Calculated properties

Compound, Functional, Remark, Result, measured
tetragonal InGaSb2 (100) [zincblende (110)]/cubic GaSb (110) junction, r2SCAN+rVV10 with dielectric-dependent hybrid r2SCAN band edges, not checked against measurements, hole barrier from InGaSb2 into GaSb 0.12 eV; electron barrier from GaSb into InGaSb2 -0.40 eV, -
6H-SiC (000-1) contacted by Nb4N5, r2SCAN with HSE06 band edges, this method failed its lab check, φ_Bn 1.72 eV; φ_Bp 1.19 eV, -
AlN (10-10) contacted by LaRh3, r2SCAN with HSE06 band edges, this method failed its lab check, φ_Bn 3.01 eV; φ_Bp 2.59 eV, -
tetragonal Bi2O2Se (103)/monoclinic Ba2ZnO3 (001) stack, r2SCAN+rVV10, -, work of separation W_sep 0.98 J/m^2; shortest film–substrate distance 2.12 Å; dipole-induced potential shift at the interface 1.58 eV, -
Ni3Sb on AlGaAs2(110), r2SCAN, -, interfacial energy σ 0.89 J/m^2, -
ScSi on CdS(000-1), r2SCAN, -, interfacial energy σ -1.27 J/m^2, -
cubic TaIr3 (110)/orthorhombic CaBr2 (010) stack, r2SCAN+rVV10, this method failed a lab check: work of separation, work of separation W_sep 0.89 J/m^2, -
rutile IrO2 (100)/rhombohedral RbPrSe2 (10-14) stack, r2SCAN+rVV10, -, shortest film–substrate distance 2.21 Å; dipole-induced potential shift at the interface 2.40 eV, -
"F-43m ZnTe(110) on P-4m2 InGaAs2(100) [zincblende (110)], fit 3", HSE06, this method missed its lab check, hole barrier from ZnTe into InGaAs2 -0.23 eV; electron barrier from InGaAs2 into ZnTe 1.22 eV, -
Ta (110)/Hf-terminated SrHfO3 (101) (orthorhombic perovskite structure), r2SCAN+rVV10, -, interface spacing 2.24 Å, -
WC-type MoP (10-10)/cubic In2O3 (100) stack, r2SCAN+rVV10, this method failed a lab check: work of separation, work of separation W_sep 1.35 J/m^2, -
CdS (10-10) contacted by Ru, r2SCAN with HSE06 band edges, this method failed a lab check: a barrier's change between two contacts on one III–V crystal; this method failed a lab check: a barrier's change between two nitrides or other such compounds on Si or Ge, φ_Bn -0.03 eV; φ_Bp 2.20 eV, Ru on CdS: Schottky barrier for electrons 1.28 eV (in air)
GaAs (110) contacted by CoGa, r2SCAN with HSE06 band edges, this method failed a lab check: a barrier's change between two contacts on one III–V crystal; this method failed a lab check: a barrier's change between two nitrides or other such compounds on Si or Ge, φ_Bn 0.81 eV; φ_Bp 0.41 eV, CoGa on GaAs: Schottky barrier for electrons 0.76 eV (contact codeposited in UHV)
interface of BaZrO3 with LaLuO3 (substrate: LaInO3(001)), a dielectric-dependent hybrid with spin–orbit coupling, this method failed a lab check: barrier for electrons, electron barrier from BaZrO3 into LaLuO3 2.148 eV, -
K (110)/Sn-terminated CaSnO3 (010) (orthorhombic perovskite structure), r2SCAN+rVV10, -, interface spacing 1.56 Å, -
a-B0.8Sc0.2O1.5 gate dielectric on Ge, r2SCAN with hybrid band edges, a learned potential made the glass; this method failed its lab check, conduction band discontinuity (barrier for electrons) 4.499 eV; valence band discontinuity (barrier for holes) 3.667 eV, -